Calculated properties

H-passivated Ge(111), reaction GaCl3(g) + H* → GaCl2* + HCl(g) (exchange with a surface group; the two bonds swap partners) at a surface Ge atom, in-plane supercell area 1.25 nm² | r2SCAN+rVV10 | ZPE correction to the activation barrier, relative to the adsorbed state: -0.08 eV | zero-point energy correction to the transition-state energy relative to the separated reactants: -0.08 eV | zero-point vibrational contribution to ΔE_ads in the pre-reaction state: 0.00 eV | zero-point energy correction to the reaction energy from the separated reactants to the separated products: -0.03 eV
α-cristobalite SiO2(101) surface with 4.9 NH2 groups per nm², etch step (*O)3SiF + HF(g) + HF(g) → (*O)2SiF2 + *OH + HF(g) (HF breaking the Si-O back bond, with a second HF as the proton's relay), A_cell = 1.63 nm² | r2SCAN+rVV10 (remark: the surface is metastable, as it has a lower form) | zero-point energy correction to the barrier relative to the adsorbed reactant: 0.00 eV | ZPE correction to the transition-state energy relative to the separated reactants: 0.10 eV | zero-point energy correction to the co-adsorption energy of the two reactant molecules: 0.10 eV | zero-point energy correction to the reaction energy from separated reactants to separated products: 0.10 eV